DFT results

MnZnSn (No. 129) | HISS (remark: not the ground state) | volume 19.7 Å³/atom
Mg2SiO4 (Fddd) | HSE06 | calculated band gap 5.99 eV; vs lab value: Mg2SiO4 (forsterite, Pnma): band gap 8.7 eV (300 K, normal-incidence specular reflectance)